Simulation summary

TiNb3C2N2 (R3m), neutral Ti vacancy, 32-atom cell, from the pure elements / PET-MAD-S 1.6 (machine-learned potential) / E_form 4.71 eV
InBiS2(010) (No. 12), 9.3 Å film / HISS (remark: doubtful: this k-mesh is coarse for a metal) / electron affinity χ 4.62 eV
SrMgZn2Ga2 (No. 12) / BEEF-vdW / D(E) averaged from about 0.4 eV below to about 0.4 eV above E_F 0.406 states/eV per atom
Sr3PtSn3 (No. 2), Sb_Sn center (next to 1 Pt and 1 Sn), 1 in 12 / DFT-r2SCAN / substitution energy E_sub -0.65 eV
D03 Mg3Tb(110), 5.1 Å film / DFT-PBEsol / specific surface energy 0.87 J m-2
Y4Co3NiSn2 (No. 8) / DFT-r2SCAN / D(E) averaged from about 0.4 eV below to about 0.4 eV above E_F 0.604 states/eV per atom / spin polarisation near the Fermi level -23.75 % / max. atomic spin moment m_s 1.510 μ_B / mixing energy relative to Y2Ni2Sn and Y2Co2Sn in the Cmmm structure 17.38 meV atom⁻¹
YNi2B2C (No. 139) / DFT-r2SCAN / atomic volume 10.7 Å3/atom
MgZnGeSi2O8 (Cm) / r2SCAN+D3(BJ) (remark: doubtful: it includes the strain energy of another functional's geometry) / ΔE_f -2.43 eV per atom
Ba2SrZn3O6 (No. 5) / PBEsol+U / computed VBM–CBM gap 2.48 eV
BeHg3Te4(100) (No. 121), 12.6 Å film / DFT-r2SCAN (remark: doubtful: the cells may differ in a second way, such as a distortion that only some of them made, so their differences needn't come from the stated change) / electron affinity χ 4.16 eV
Li3TaNb2Co3Al3 (No. 44) / revM11 (remark: doubtful: the step to a band edge, which was taken from another method's bands, may not hold here) / computed VBM–CBM gap 5.64 eV
Hg3InGa2Te3I3 (No. 157) / optB86b-vdW / atomic volume 34.6 Å3/atom
Fe2CoPdNi2, thin (100)-oriented layer, about 11 Å thick (on the ordered crystal's own axes), with Au for the outermost Ni / BLYP / work function φ 4.06 eV
W2RuPt (I4/mmm), (100) surface, 7.8 Å film / BEEF-vdW / computed VBM–CBM gap 0.00 eV
Hf3ZrIr4Sb4 (P-42m) / DFT-PBEsol / v_t (polycrystal) 2.276 km/s / elastic Debye temperature θ_D 274.4 K
K2LaO6At (Fm-3m), Te substituting for At, 1 in 4 / HSE12 / net μ_spin per cell 1 μ_B / max. atomic spin moment m_s 0.143 μ_B